First-principles data

crystal; symmetry; method; cell volume per atom [Å3/atom]
FeC6Sn2N6; P-3; rev-vdW-DF2; 15.5